Simulation summary

At the vdW-DF-cx level, a neutral Ge vacancy (site 4 of 6) in SnGe6Se3Te4 in Cm (42-atom cell, from the pure elements) (remark: doubtful: it includes the strain energy of another functional's geometry) shows an energy of formation of 1.07 eV. At the MACE-MPA-0 (machine-learned potential) level, the (010) facet of Ba₅Ca intermetallic in Amm2, No. 38 (film thickness 8.5 Å) (remark: doubtful: the cells may differ in a second way, such as a distortion that only some of them made, so their differences needn't come from the stated change) shows a surface energy σ of 0.28 J/m2. According to HSE06@PBE, the (10-10) surface of PbCdSe2 in P63mc (3.7 Å film) has an E_vac − E_CBM of 3.64 eV. According to DFT-HSE06, the tin germanide Sn₅Ge₇ in Cm, No. 8 has an enthalpy of formation of 0.06 eV atom⁻¹. According to MS-PBEl, the (101) facet of HfTaAg intermetallic in P4/nmm, No. 129 (film thickness 12.8 Å) has a workfunction of 3.87 eV. According to HISS, the (100) facet of Ta₄FeCo intermetallic in I422, No. 97 (film thickness 9.0 Å) (remark: doubtful: it includes the strain energy of another functional's geometry) has a surface energy σ of 3.22 J/m2. At the DFT-PBEsol level, Zn₂SeTe in I4̄2d, No. 122 shows an enthalpy of formation of -0.52 eV atom⁻¹. At the DFT-r2SCAN level, Sc substituting for Hf in HfWSi in Pnma (1 in 8) shows a unit-cell parameter a of 6.916 Å, a b lattice parameter of 3.497 Å, a c of 8.162 Å, a doped-site bond distance d_avg, averaged over the 9 nearest neighbours of 2.883 Å and an atomic volume change ΔΩ/Ω0 of 0.199 %. According to MS1, the (100) surface of SrRuIrGa2 in I-4m2 (6.4 Å film) has a computed band-gap energy of 0.00 eV. At the r²SCAN+rVV10 level, the (101) facet of Mn₃Ni₂ intermetallic in P4/mmm, No. 123 (film thickness 10.8 Å) shows a workfunction of 3.84 eV. At the DFT-r2SCAN level, Ga₄NP₂As in Cm, No. 8 shows a shortest nearest-neighbor distance of 1.971 Å. At the DFT-HSE06 level, the (001) surface of InI2 in Pnna (11.0 Å film) shows a computed band-gap energy of 3.00 eV.